Simulation summary

Compound, System, Functional, Remark, Stable charge state at the a-InGaZnO4 VBM [e], Thermodynamically stable charge state for E_F at the a-InGaZnO4 CBM [e]
"O_i near the amorphous SiO2/amorphous InGaZnO4 interface, model 2", "6.3 Å into the amorphous InGaZnO4 from interface 2, bonded to 1 Ga + 1 In + 1 Zn at charge +2, bonded to 1 Ga + 1 In + 1 Zn at charge -2", TASK, one site in one model; shallow levels aren't counted; the defect moves or rebonds away from this site; its depth differs with its charge, 1, -2
a Ga vacancy with added 2 H near the interface of amorphous Al2O3 on amorphous InGaZnO4, 2.2 Å into the amorphous InGaZnO4 from interface 1, HSE, one site in one model; shallow levels aren't counted; the passivant doesn't stay bonded at the defect; includes a wider rearrangement of the stack, 5, -1